Simulation summary

## parallel-stacked bilayer InSe halfway between the AbbA BccB and AbbA CaaC stackings, P⊥ = 2 GPa, sites bottom → top, anions uppercase
optB86b-vdW results
remark: not checked against measurements; sensitive to the choice of valence shells
energy (enthalpy) relative to AbbA BccB stacking: 43.76 meV per unit cell
interlayer spacing between the facing atomic planes: 2.854 Å